Simulation summary

Task: estimate the DFT (PBE) result for IrNiGeSi [Pm] (under biaxial strain of -1.5% in the (001) plane).
Answer: N(E) within ~0.2 eV of E_F 0.367 states/eV per atom, E(ε) − E(0) 5.586 meV atom⁻¹ and mean in-plane stress σ_∥ (positive = tensile) -4.158 GPa

Task: estimate the DFT (PBE) result for Ba2ZrVS6 [P-3m1] (using the Sr2ZrVS6 cell parameters).
Answer: N(E) within ~0.2 eV of E_F 0.380 states/eV per atom, electron spin polarization in an energy window around E_F 57.05 % and largest single-site spin moment (m_max) 0.545 Bohr magnetons

Task: estimate the DFT (PBEsol) result for Sr2NbTiO6 [I4/m].
Answer: N(E) within ~0.2 eV of E_F 0.212 states/eV per atom, modulus of rigidity (Hill average) 70.98 GPa, Young's modulus E in the Hill approximation 188.1 GPa, elastic stiffness coefficient c11 291.0 GPa, elastic stiffness coefficient c12 111.1 GPa and elastic stiffness coefficient c13 113.1 GPa

Task: estimate the DFT (PBE) result for a nanosheet of NiO (isotropic in-plane strain of +1%).
Answer: N(E) within ~0.2 eV of E_F 0.703 states/eV per atom, electron spin polarization in an energy window around E_F -47.86 %, largest single-site spin moment (m_max) 0.908 Bohr magnetons, E(ε) − E(0) 4.374 meV atom⁻¹ and mean normal membrane stress (tension positive) 1.849 N/m

Q: What does AM05 give for a sheet of Pt3Se4Te2 (+2% biaxial strain in its plane)?
A: The N(E) within ~0.2 eV of E_F is 0.286 states/eV per atom, the E(ε) − E(0) is 8.159 meV atom⁻¹ and the mean normal membrane stress (tension positive) is 4.322 N/m.

Q: What does r2SCAN meta-GGA give for TiTaC2 [R-3m]?
A: The N(E) within ~0.2 eV of E_F is 0.277 states/eV per atom.

Task: estimate the BLYP result for HfZrVO6 [P3m1].
Answer: N(E) within ~0.2 eV of E_F 0.304 states/eV per atom, electron spin polarization in an energy window around E_F 100 % and largest single-site spin moment (m_max) 1.069 Bohr magnetons

Task: estimate the optB86b-vdW result for InNbS4 [P-6m2] (uniaxial [11-20] strain of +1%).
Answer: N(E) within ~0.2 eV of E_F 0.989 states/eV per atom

Task: estimate the DFT (PBEsol) result for CoPd2Au2Cu [Pm].
Answer: N(E) within ~0.2 eV of E_F 0.988 states/eV per atom, electron spin polarization in an energy window around E_F -64.27 % and largest single-site spin moment (m_max) 1.994 Bohr magnetons

Q: What does DFT (PBE) give for VZr2CN2 [P3m1] (using the HfZr2CN2 cell parameters)?
A: The N(E) within ~0.2 eV of E_F is 0.490 states/eV per atom, the isotropically averaged Drude plasma energy is 3.831 eV, the ω_p (basal plane) is 4.246 eV, the intraband plasma frequency ω_p (E ∥ c) is 2.823 eV, the orientation-averaged ρλ product is 12.54 10⁻¹⁶ Ω m² and the basal-plane ρλ is 10.15 10⁻¹⁶ Ω m².

Q: What does DFT-LDA give for W3Mo5 [C2]?
A: The N(E) within ~0.2 eV of E_F is 0.589 states/eV per atom.

Task: estimate the DFT (PBEsol) result for MnFePd3Ni3 [P-4m2] (+1% biaxial strain in the (001) plane, other dimensions held).
Answer: N(E) within ~0.2 eV of E_F 0.690 states/eV per atom, electron spin polarization in an energy window around E_F -41.58 %, largest single-site spin moment (m_max) 3.718 Bohr magnetons, E(ε) − E(0) 3.048 meV atom⁻¹ and mean in-plane stress σ_∥ (positive = tensile) 4.026 GPa

Task: estimate the WC result for ScAl [Fd-3m].
Answer: N(E) within ~0.2 eV of E_F 1.260 states/eV per atom and average Fermi velocity 2.867 10⁵ m/s

Task: estimate the DFT (PBEsol) result for CoNiGe2 [Pmc21] (+2% biaxial strain in the (100) plane).
Answer: N(E) within ~0.2 eV of E_F 0.440 states/eV per atom, E(ε) − E(0) 4.014 meV atom⁻¹ and mean in-plane stress σ_∥ (positive = tensile) 2.004 GPa

Q: What does DFT (PBEsol) give for AgKTa2S6 [Cmmm]?
A: The N(E) within ~0.2 eV of E_F is 0.251 states/eV per atom.

Task: estimate the WC result for Ir2Sb [Fm-3m].
Answer: N(E) within ~0.2 eV of E_F 0.326 states/eV per atom and average Fermi velocity 9.917 10⁵ m/s